Simulation summary

| formula | system | theory | remark | coverage-averaged reaction energy, 0 → this coverage [eV] |
|---|---|---|---|---|
| initially bare Si(111), with adatoms and rest atoms (2×2), after adsorbing 11.7 Cl per nm² | reaction Cl(g) → Cl(surface), 1.53 nm² cell | r2SCAN+rVV10 | this method missed its lab check on metals; a rebuilt layer, which a real surface needn't reach | -3.69 |